| formula | space group | case | method | remark | surface energy per unit area [J m-2] |
|---|---|---|---|---|---|
| CoBr2 | Pna21 | (012) surface | r2SCAN meta-GGA | perhaps lowered by a distortion | 0.28 |
| orthorhombic MgS4Sb2 | Pnma | (101)-oriented surface | r²SCAN+rVV10 | - | 0.45 |
| monoclinic Nb8Mn12Be3Zn intermetallic | P2/m | (100)-oriented surface, no spin | DFT (PBEsol) | - | 3.19 |
| cubic ZrFe3Co8Al4 intermetallic | Pm-3m | (100)-oriented surface | r2SCAN meta-GGA | - | 2.60 |
| monoclinic BaV3O8 (barium vanadium oxide) | P2_1/m | (11-2)-oriented surface | r2SCAN meta-GGA | perhaps lowered by a distortion | 0.64 |
| Ag3Sn2Ge3P6 | I-43m | (111) surface | r2SCAN meta-GGA | may be polar | 0.86 |
| tetragonal Ni2Pd3 intermetallic | P4/nmm | (103)-oriented surface | DFT (PBEsol) | - | 2.01 |
| La2ScSi | I4/mmm | (001) surface | r2SCAN meta-GGA | - | 0.64 |